Task: estimate the r2SCAN + spin-orbit coupling result for CoRu7 in P-6m2.
Answer: magnetic anisotropy constant 0.085 MJ/m³ and magnetic anisotropy energy 0.056 meV per magnetic atom